Simulation summary

The Mn_Ti defect in rutile titanium(IV) oxide (charge 0, spin 3/2, about D2h symmetry) was studied in r2SCAN on HSE06 geometries, where its net spin on all the Mn atoms equals 2.80 electrons, its net spin on all the O atoms equals 0.14 electrons and its net spin on all the Ti atoms equals 0.06 electrons. Within DD-PBE0 on HSE06 geometries, the Mn_Ti defect in tetragonal strontium titanium trioxide (defect charge 0, electron spin 3/2, point symmetry ~C1) (remark: some of the distortion may be the host's own; its structure isn't quite that of the measured centre) is found to have a net spin on all the Mn atoms of 2.81 electrons, a net spin on all the O atoms of 0.17 electrons, a net spin on all the Sr atoms of 0.01 electrons and a net spin on all the Ti atoms of 0.01 electrons.